Simulation summary

Zn-Hf codoped zincblende Al0.75Sc0.25N with 4.17% and 4.17% of the cations replaced, respectively, fully relaxed Al32Sc12Hf2Zn2N48 supercell, one special quasi-random structure by r2SCAN+rVV10 -> effective coordination number around Al 4.0, mean bond distance of Al to its bonded neighbours 1.909 angstrom, effective coordination number around Sc 4.0, mean bond distance of Sc to its bonded neighbours 2.067 angstrom, effective coordination number around Zn 4.0, mean bond distance of Zn to its bonded neighbours 2.030 angstrom
Mo2C (Pbcn), vacancy-mediated migration of Li, on the Mo site, paired with a V_Mo, axes a < c < b by PBEsol on r2SCAN geometries (remark: not checked against measurements) -> solute–vacancy binding enthalpy at 0 K (positive when the pair is bound) 0.34 eV
ferroelectric LiTaO3 (R3c), Sn substitutional on Ta by DFT-HSE06 (remark: the carriers may be the host's own; a charge may not be stable; the host's gap is unsure; not checked against measurements) -> (+/3+) level relative to the valence band maximum 1.01 eV, (+/3+) level's depth below the conduction band minimum 4.42 eV
a-GaZnO (Ga:Zn = 1:5), O atom (bonded to 1 Ga and 2 Zn; to 1 Ga and 3 Zn without the defect; 2.84 Å from the defect) at an O vacancy (charge 0; the missing O was bonded to 1 Ga and 3 Zn; nearest metals Zn at 1.6 Å, Ga at 1.6 Å, Zn at 2.4 Å, Zn at 2.4 Å and Ga at 3.2 Å) by LAK on r2SCAN geometries (remark: such values missed their lab check; a learned potential made the glass) -> ¹⁷O QCC (C_Q) 5.18 MHz